Calculated properties

1. OH⁻-induced splitting of the Si–N bond of the water-solvated silicon nitride cluster Si(NH₂)₂(OH)-NHSiH₃, no further explicit waters, etchant at 1 mol/L, associative path: B3LYP-D4/C-PCM (remark: this method missed its lab check; with so few waters the separated reactants lie too high, so the etchant seems too reactive; ωB97M-V's Si-N barriers are far below those from measured etch rates) free energy difference at 25 °C between the two points that fix the ωB97M-V barrier (upper minus lower) 89.9 kJ mol⁻¹